Q: What does r²SCAN+rVV10 give for the (0 0 1) surface of Zn2Sn2SbAs3 in C2, No. 5 (top layer half a plane of Sb, then Zn)?
A: The surface energy averaged over both terminations is 0.75 J m⁻² and the directionally averaged mean tensile surface stress f is 1.3 N/m.

Task: estimate the r2SCAN result for the (1 1 1) surface of Ca2TiO4 in Fddd, No. 70 (top layer Ca, then O, from the bulk band edges).
Answer: E_vac − E_CBM 0.34 eV

Task: estimate the r²SCAN+rVV10 with HSE06 band edges result for nitrogen substituting for selenium in CsTeSe3 in P21/c, No. 14 (atomic position 4e: 0.12, 0.6, 0.47) (remark: further charges may be stable).
Answer: (0/−) CTL above the VBM 0.22 eV and (0/−) CTL below the CBM 1.08 eV

Q: What does r²SCAN+rVV10 with HSE06 band edges give for nitrogen substituting for selenium in AgCuCdSnSe4 in I-4, No. 82?
A: The (0/−) CTL above the VBM is 0.03 eV and the (0/−) CTL below the CBM is 0.58 eV.

Q: What does r2SCAN give for Cr in dilute solid solution in SrPtIn in Pnma, No. 62 (remark: it replaces In; with a chemical potential of -0.7 eV for the replaced atom)?
A: The solution energy referenced to the solute's elemental chemical potential is 0.87 eV.

Task: estimate the r2SCAN result for the (10-11) surface of Laves phase U2Fe3Ge in P63/mmc (ending in half a plane of Ge over UFe).
Answer: change in distance of the outermost Ge atoms from the slab midplane on relaxation -0.03 Å

Q: What does HSE06 give for hafnium substituting for silicon complexed with sulfur substituting for oxygen in α-quartz silica (remark: some electrons of Hf_Si–S_O(-2) may be the host's own; the host may rearrange around Hf_Si–S_O(-2); shallow levels aren't counted)?
A: The lowest stable charge state q_min is -2 e.

Task: estimate the r²SCAN with HSE06 band edges result for phosphorus substituting for sulfur in arsenopyrite-type FeSbS.
Answer: (0/−) CTL above the VBM 0.59 eV and (0/−) CTL below the CBM 0.72 eV